DFT results

tetragonal Hf₄RhZn (P4/mmm) by PBEsol → formation energy -0.40 eV per atom